Calculated properties

## GaN, Au at the Ga position, charge -1, spin 1/2, about C3v symmetry
PBEsol on HSE06 geometries results
total spin population on the Au atoms: 0.37 electrons
total spin population on the Ga atoms: 0.04 electrons
total spin population on the N atoms: 0.59 electrons

## AlN, S at the N position paired with O at the N position, charge +1, spin 1/2, about C1 symmetry, nucleus: Al with 4 N at 1.88 to 1.91 Å, 3.25 Å from the atom with the most spin
DD-PBE0 on HSE06 geometries results
remark: this charge is never the stable one
²⁷Al nuclear quadrupole coupling constant (NQCC): -1.56 MHz
spin-up minus spin-down electron count in the atom's Voronoi cell: 0.010 electrons